Si-rich a-SiN:H with 13 at.% H (Si$_{52}$N$_{56}$H$_{16}$ model), reaction Si-H + HBr → Si-Br + H2 of one molecule with one Si-H bond, at one 1.49 Å bond picked as typical, with the attacked Si bonded to 2 H and 2 N, and the leaving H to 1 Si, in the product; r2SCAN+rVV10 (remark: the glass is a bond-switching model); distance of the molecule's bromine atom from the attacked silicon atom 2.24 Å
Si$_{22}$C$_{22}$O$_{33}$H$_{66}$ model of organosilicate glass (SiCOH) with a methyl-to-silicon ratio of 1, reaction Si-CH3 + HBr → Si-Br + CH4 of one molecule with one Si-CH3 bond, at one 1.84 Å bond picked as typical, with the attacked Si bonded to O at 1.62, O at 1.63, O at 1.63 and C at 1.84 Å, and the leaving C to 3 H and 1 Si at angles of 111°, 111° and 111° to the bond, in the product; r2SCAN+rVV10 (remark: the glass is a bond-switching model); distance of the molecule's bromine atom from the attacked silicon atom 2.21 Å